DFT results

Compound; Space group; Case; Theory; Remark; Vacuum work function [eV]
NiCu2Sn4; C2/m; (001) surface, 10.3 Å film; PBEsol; -; 4.34
VHf2TaC4; R-3m; (11-20) surface, 6.3 Å film; HSE06; -; 3.49
Ta4FePt; P4/mcc; (101) surface, 7.9 Å film; PBEsol; -; 4.45
Ru2Ir2CuAl3; R-3m; (11-20) surface, 4.2 Å film; r2SCAN; -; 4.91
Ca2Pd2In3; -; (110)-oriented film, about 8 Å thick (on the ordered crystal's own axes); PBEsol; -; 3.23
SrCuMnTe3; P21/m; (001) facet, 9.0 Å film; HSE06; -; 5.38
Nb2WCrC2; P4mm; (110) facet, 11.1 Å film; HLE17; -; 5.03
Ti6Bi2P; -; (10-10)-oriented film, about 12 Å thick (on the ordered crystal's own axes), with Sc for the outermost Ti; PBEsol; -; 3.62
Ca2NiC2; P-3m1; (010) facet, 8.9 Å film; MVS; -; 3.06
Ca3Zn; Pnma; (010) facet, 14.9 Å film; vdW-DF-cx; -; 1.39
Ti2Nb2C3N; R-3m; (11-20) facet, 6.2 Å film; r2SCAN; -; 3.80
Ca2Ag; I4/mcm; (100) facet, 14.8 Å film; PBEsol; -; 2.58
TaCo4Ga3; I4/mmm; (100) facet, 8.2 Å film; PBEsol; -; 4.79
YAg2Al; Fm-3m; (110) facet, 9.5 Å film; HISS; -; 3.62
YRh2Zn4; P42/mnm; (100) surface, 3.7 Å film; PBEsol; doubtful; 4.12
HfB; Cmcm; (100) facet, 10.5 Å film; HSE06; -; 3.74
MgPt3O8; R-3m; 2D form, 1 layer; rVV10; -; 7.52
SrIrIn2; -; (001)-oriented film, about 8 Å thick, with Cd for the outermost In; HSE06; -; 3.52
Ru2Co3; -; (100)-oriented film, about 11 Å thick ({211} on the underlying cubic axes), with Fe for the outermost Ru; HSE06; doubtful; 4.48
Zn7Al; I4/mmm; (100) facet, 7.7 Å film; r2SCAN; -; 4.46
ZrCr2Al4; I4/mmm; (101) facet, 11.8 Å film; LDA; -; 4.69
Sr2FeO3Br; P4/nmm; 2D form, 2 layers; LDA; -; 5.28
MoNiB2; -; (001)-oriented film, about 13 Å thick (on the ordered crystal's own axes); rev-vdW-DF2; -; 4.86
In3BiTe; P21/m; (010) facet, 4.7 Å film; HSE06; doubtful; 4.12
Ti2NbCN2; I4mm; (100) facet, 7.6 Å film; BLYP; -; 2.73
SrFeCoSi2; I-4m2; (100) surface, 5.9 Å film; PBEsol; -; 3.76
Zr8Au; I4/mmm; (110) surface, 13.5 Å film; r2SCAN+SOC; -; 3.91
Mg4La2PtAg; Amm2; (110) facet, 7.8 Å film; PBEsol; -; 3.51
Cu2HgSiSe2Te2; Fmm2; (110) facet, 5.9 Å film; PBEsol; -; 5.26
Sr3Zn2Sn2; Immm; (010) surface, 12.0 Å film; r2SCAN; -; 3.42
AgInTiS3; -; (010) film, about 8 Å thick (on the ordered crystal's own axes), with Hg for the outermost In; PBEsol; -; 4.99
Zr2Pt2Ga; C2/c; (100) facet, 13.3 Å film; LDA; -; 3.69